Calculated properties

formula	symmetry	case	functional	remark	result	lab value
Fe₃Co	No. 129	-	PBEsol	without LO-TO splitting	top optical phonon 317 cm-1	-
Ru₂CoNi₃Al₆	No. 99	neutral point defect Al(Ni) (next to 8 Al, 5 Ni and 1 Ru), 48-atom cell, μi = μi(pure element)	r2SCAN	-	defect formation energy 1.53 eV	-
TiTa₂W₂Mo₄	No. 12	(001)-oriented surface, 13.4 Å slab	HSE06	-	density of states within about 0.2 eV of the Fermi level 0.538 states/eV per atom	-
Ti₆TaMoCu₄	No. 139	-	r2SCAN	-	energy of formation -0.03 eV/atom	-
LiLaAg₂P₂	No. 164	-	PBEsol	doubtful: the gap is so narrow that the bands may be crossed or inverted	calculated band gap 0.04 eV	-
BaSr	-	(10-10) film, about 11 Å thick, with Cs for the outermost Ba	HSEsol	-	density of states within about 0.2 eV of the Fermi level 1.230 states/eV per atom	-
CoMoP₂	No. 194	(11-20)-oriented surface, 8.2 Å slab	N12	-	density of states within about 0.2 eV of the Fermi level 0.756 states/eV per atom	-
ScZn₂	No. 194	(10-10)-oriented surface, 4.5 Å slab	PBEsol	-	work function 3.62 eV	-
CaLa₂Cu₂O₆	No. 139	-	r2SCAN	-	lattice constant a 3.806 Å; lattice constant c 19.36 Å; density 6.406 g/cm³; mean distance to the nearest neighbour 2.110 Å; shortest distance between two atoms 1.903 Å	a = 3.834, c = 19.517 Å
PdAl	-	(110)-oriented film, ≈10 Å thick, Al → In substitution at the outermost Al sites	HSE06	-	work function 4.41 eV	-
TaV₂	No. 194	(10-10)-oriented surface, 13.1 Å slab	PBEsol	-	work function 4.23 eV	-
CoPSe	No. 61	-	r2SCAN	-	calculated band gap 0.86 eV	-